DFT results

Formula & System & Functional & Remark & Transition-state energy (relative to the separated reactants) [eV] & Largest barrier from a minimum on the path itself [eV] \\
\hline
amorphous HfO2 with 6.7 OH/nm² & reaction O-H* + Si(nPr)Cl3 → O-Si(nPr)Cl2* + HCl (Si(nPr)Cl3 = trichloro(propyl)silane), in-plane cell area 1.19 nm² & optB88-vdW//r²SCAN+rVV10 & r2SCAN+rVV10 missed its lab check on barriers; a higher saddle may lie on the way; one patch of a glass that a learned potential made; other bonds change too; the saddle may be that of another motion & -0.59 & 0.79 \\